First-principles data

1. Ca3Fe4Ge4 (I-43m, no. 217): DFT (r2SCAN) electrons per atom (filled shells, Fe 3d) 6.8, band centre from the Fermi level (filled shells, Fe 3d) -2.85 eV, electrons per atom (filled shells, Ge 4s) 1.6, band centre from the Fermi level (filled shells, Ge 4s) -8.94 eV, electrons per atom (filled shells, Ge 4p) 3.7, band centre from the Fermi level (filled shells, Ge 4p) -2.76 eV
2. MgRhAg2 (P4/mmm, no. 123): DFT (r2SCAN) electrons per atom (filled shells, Rh 4d) 8.8, band centre from the Fermi level (filled shells, Rh 4d) -1.38 eV, electrons per atom (filled shells, Ag 4d) 9.8, band centre from the Fermi level (filled shells, Ag 4d) -4.75 eV
3. C14H17NO3 (P-1, no. 2): r2SCAN+rVV10 electrons per atom (filled shells, C 2p) 2.8, band centre from the valence band top (filled shells, C 2p) -4.81 eV, electrons per atom (filled shells, H 1s) 0.6, band centre from the valence band top (filled shells, H 1s) -5.25 eV, electrons per atom (filled shells, O 2p) 4.6, band centre from the valence band top (filled shells, O 2p) -3.92 eV
4. CuNi(SO4)2 (P2_1/c, no. 14): r2SCAN+U electrons per atom (filled shells, Cu 3d) 9.2, band centre from the valence band top (filled shells, Cu 3d) -3.35 eV, electrons per atom (filled shells, Ni 3d) 8.2, band centre from the valence band top (filled shells, Ni 3d) -2.38 eV, electrons per atom (filled shells, S 3p) 1.2, band centre from the valence band top (filled shells, S 3p) -6.52 eV